formula & space group & system & theory & remark & result \\
\hline
BaHfO₉Si₃ & P6̄c2 & Ba vacancy (VBa) & r2SCAN with HSE06 band edges & further charges may be stable & zero phonon line (electron capture at charge -1) 4.67 eV; relaxation energy (electron capture at charge -1) 1.62 eV; mean phonon energy (electron capture at charge -1) 72 meV; lower bound on the Huang Rhys factor (electron capture at charge -1) 22.5; classical barrier to nonradiative capture (electron capture at charge -1) 1.45 eV; emission peak if radiative (electron capture at charge -1) 3.06 eV \\
La3BiO3 & C2/m & (100) surface, ending in O over La2Bi, from the bulk band edges & r2SCAN & - & ionization energy 2.51 eV \\
lanthanum tin phosphide (La$_6$SnP$_4$) & Cmcm & (001) slab, terminated by half a layer of LaSn, with La beneath & r2SCAN+rVV10 & - & outer atoms move out from slab middle (La) -0.06 Å; outer atoms move out from slab middle (Sn) -0.52 Å \\
CaAu$_2$GeSe$_2$S$_2$ & C2 & - & r2SCAN+rVV10 & - & layer thickness between outermost nuclei 3.08 Å; layer spacing in the crystal 4.33 Å; shortest contact between layers 3.26 Å \\
CdIn2GeAs4 & I-42m & - & r2SCAN+rVV10 & - & volume 26.5 Å³/atom \\
2H-WSe$_2$ & P6$_3$/mmc & N-vacancy pair (N$_\text{Se}$–Vac$_\text{W}$) & HSE06 & - & net spin moment (charge -2) 1 μB; net spin moment (charge -3) 0 μB \\
La2Cu0.25Pd0.75O4 & I4/mmm & random alloy & r2SCAN & - & formation energy -2.84 eV/atom \\
Ca$_3$BN$_3$ & P4/mmm & (110) slab, Ca$_3$BN$_3$-terminated, with Ca$_3$BN$_3$ beneath, from the bulk band edges & HSE06 & - & ionization energy 2.86 eV \\
MgZnTeSe & R3m & Li on the Mg site (Li$_\text{Mg}$), in the growth regime where the defect forms most readily & r2SCAN+rVV10 with HSE06 band edges & - & formation energy with Fermi level in mid gap -0.27 eV \\
InGaAs2 & - & Al migration by the interstitial mechanism, ordered zinc-blende, charge +3 & HSE06 & - & migration barrier (within the (0 0 1) plane) 1.22 eV \\
LaNi5Sn & P63/mmc & neutral Ni vacancy, site 2d at 1/3 2/3 0.75, Ni-rich & r2SCAN & - & unrelaxed formation energy 0.64 eV; change of net moment 1.1 μB \\
zinc-blende ZnSe & - & As interstitial migration, -1 charge state & RPA+ on HSE06's orbitals & In r2SCAN, at the highest saddle, a mostly filled level lies 0.18 eV above the host's conduction edge, so with that method's gap the defect may not hold this charge there; this method missed its lab check & migration barrier (in all three dimensions) 0.78 eV \\
B3 BeTe & - & O on the Te site (O$_\text{Te}$) & HSE06 & - & transition level above valence band (0/-2) 1.40 eV; transition level below conduction band (0/-2) 1.29 eV \\
YVO3 & Pnma & (100) surface, ending in 2 O over Y, from the bulk band edges & HSE06 & - & electron affinity 2.58 eV \\
Y3Si6N11 & P4bm & (100) surface, ending in N over Si, from the bulk band edges & HSE06 & - & ionization energy 5.66 eV \\
wurtzite GaN & P63mc & C on Ga's site next to interstitial N & HSE06 & shallow levels aren't counted & highest stable charge 3 e; lowest stable charge 0 e \\
Ti$_2$Ni$_2$Ir$_2$ZnAl & P$\bar{4}$m2 & (001) slab, terminated by half a layer of TiZn, with NiIr beneath & r2SCAN & - & surface energy 2.50 J/m2 \\
nickel silicide (NiSi) & Pmmn & (010) slab, NiSi-terminated, with NiSi beneath & r2SCAN & - & outer atoms move out from slab middle (Ni) -0.17 Å; outer atoms move out from slab middle (Si) -0.03 Å \\
K$_6$Si$_2$O$_7$ & P2$_1$/c & H interstitial defect (H$_\text{i}$) & DD-RSH-CAM & - & transition level above valence band (+1/-1) 5.39 eV; transition level below conduction band (+1/-1) 2.54 eV \\
silver copper aluminum telluride (AgCuAl$_2$Te$_4$) & I$\bar{4}$ & H interstitial defect (H$_\text{i}$) & r2SCAN+rVV10 with HSE06 band edges & - & transition level above valence band (+1/-1) 0.66 eV; transition level below conduction band (+1/-1) 1.46 eV \\
CeCl₂Se₂ & C2/m & - & r2SCAN+rVV10 & - & layer thickness between outermost nuclei 4.33 Å; layer spacing in the crystal 6.25 Å; shortest contact between layers 3.43 Å \\
silver magnesium aluminum fluoride (AgMgAlF$_6$) & P$\bar{3}$1c & (10$\bar{1}$0) slab, terminated by Mg (out of MgAl), with 2 F, 2 F, Al (out of MgAl) and 2 F beneath, from the bulk band edges & r2SCAN & - & ionization energy 5.06 eV \\
SrFeCoGe2 & I-4m2 & (101) surface, ending in Ge over Co and, on the other side, ending in Ge over Fe & r2SCAN & - & mean surface energy 1.16 J/m²; mean tensile surface stress averaged over directions 0.2 N/m \\
strontium phosphide (Sr$_5$P$_8$) & C2/m & Ge on the P site (Ge$_\text{P}$), 4i site, fractional coordinates 0.45, 0, 0.34, growth regime where this defect forms most readily & r2SCAN+rVV10 with HSE06 band edges & further charges may be stable & formation energy with Fermi level at valence band top (charge +1) 0.46 eV; formation energy with Fermi level at valence band top (charge -1) 0.94 eV \\